First-principles data

r²SCAN gives trigonal CaLaAl2Si2 (calcium lanthanum aluminum silicide) in P-3m1 a field gradient Vzz (Ca) of 0.51 ×10²¹ V/m², a field gradient's asymmetry (Ca) of 0.00, a quadrupole coupling size (Ca) of 0.503 MHz, a highest NQR line (Ca) of 0.108 MHz, a field gradient Vzz (La) of 5.03 ×10²¹ V/m² and a field gradient's asymmetry (La) of 0.00. r²SCAN gives cubic Rb2AgPbF6 (rubidium silver lead fluoride) in Fm-3m a plasma frequency of 2.33 eV, a rms Fermi velocity of 5.13 ×10⁵ m/s and a resistivity times mean free path of 46.3 ×10⁻¹⁶ Ω m².